First-principles data

Q: What does hybrid DFT (HSE06) give for orthorhombic La2AlP3 in Pnma?
A: The atomic volume is 23.4 A^3/atom.